Calculated properties

crystal  space group  method  remark  E_form [eV per atom]
Pb₂HfSe₄ (lead hafnium selenide)  I4/mmm  SCAN+rVV10  doubtful: it includes the strain energy of another functional's geometry  -0.7
ScAlN2  Cm  LDA  doubtful: it includes the strain energy of another functional's geometry  -1.8
MgHg2S3  Cc  r²SCAN  -  -0.7
CrCo2B4  Immm  HSE06  -  -0.1
Ir-Ag-Cu-Al compound IrAgCuAl₅  P3m1  r²SCAN  -  -0.3
K₂NaUCl₆ (potassium sodium uranium chloride)  Fm3̄m  r²SCAN  doubtful: it includes the strain energy of another functional's geometry  -2.2
Al6C3N2  R-3m  TPSS  doubtful: it includes the strain energy of another functional's geometry  -0.6
Sr-Pt-Al compound SrPtAl  P2₁3  vdW-DF-cx  doubtful: it includes the strain energy of another functional's geometry  -0.9
W-Co-Pt compound W₂CoPt  Pmmm  PBEsol  -  -0.1
UPdCu4  F-43m  SevenNet-l3i5 (machine-learned potential)  -  -0.1
Mg5FeNi2O8  P4/mmm  OFR2  not the ground state; doubtful: it includes the strain energy of another functional's geometry  -2.1
CaLa₂TiP₄ (calcium lanthanum titanium phosphide)  P2/m  PBEsol  -  -1.2